DFT results

| crystal | case | functional | remark | oxygen-17 quadrupolar coupling C_Q [MHz] | η$_{Q}$ |
|---|---|---|---|---|---|
| amorphous InGaZnO$_{4}$ | O atom (bonded to 1 Ga and 2 Zn; to 1 In, 1 Ga and 1 Zn without the defect; 2.91 Å from the defect) at an O vacancy holding one H (charge -1; as H on metal; the missing O was bonded to 1 Ga and 2 Zn; nearest metals Ga at 1.8 Å, Zn at 2.1 Å, In at 2.5 Å, Zn at 3.0 Å and Zn at 3.4 Å) | r2SCAN meta-GGA | such values missed their lab check; a learned potential made the glass; metals trap two of the electrons, and in HSE06 such forms are almost never as stable as charge +1; includes a lasting rearrangement of the glass | 5.28 | 0.49 |